r2SCAN run on HfO2 in space group Pca2₁ (No. 29), film constrained in plane to the (001) net of the polar phase, biaxially strained by 0%, in its own energetically favored orientation (remark: not checked against measurements) finished: ΔE relative to the polar Pca2_1 film = 0.0 meV per formula unit